Computed values

formula; system; functional; remark; result
reaction RhCp(CO)2* → RhCp(CO)* + CO* on Rh(111) precovered with 10.2 O per nm²; 1.57 nm² surface supercell; harmonic transition-state theory on optB88-vdW//rev-vdW-DF2; "the same calculation in rev-vdW-DF2 missed its lab check on clean surfaces' barriers; may be too fast, as any rise to the separated fragments isn't counted"; "log10 of the forward rate constant in s⁻¹ at 200 °C 9.6; log10 of the forward rate constant in s⁻¹ at 300 °C 10.1; log10 of the forward rate constant in s⁻¹ at 400 °C 10.4; log10 of the reactive sticking probability at 300 °C, assuming no blocking by the layer 0.0"
CH3CH(CH3)NH2* → CH3CH(CH3)NH* + H* on the Si-terminated CoSi2(111) surface; -; rev-vdW-DF2; this method missed its lab check; "barrier height from the adsorbed reactant to the transition state 0.91 eV; E_TS − E(gas-phase reactant) -0.34 eV"